Simulation summary

bare W(110) against amorphous Si3N4 having 4.3 NH2 and 4.3 NH sites per nm², initial uptake of Mo(CO)6 after the inhibitor isopropanol (100 Pa; a full layer wherever it stays), precursor at 10 Pa by transition-state theory on r2SCAN+rVV10 (no better than guessing on published processes) (remark: this method missed its lab check on sticking probabilities; first steps on ideal surfaces, not a film's selectivity; one patch of a glass that a learned potential made; the slab has a lower form; this approach missed its lab check on selectivity; uptake on Si3N4 is rough; uptake on W(110) is rough) → decadic logarithm of the uptake rate ratio r(W(110))/r(Si3N4) at 150 °C -3.7, decadic logarithm of the uptake rate ratio r(W(110))/r(Si3N4) at 250 °C -3.3, decadic logarithm of the uptake rate ratio r(W(110))/r(Si3N4) at 350 °C -3.1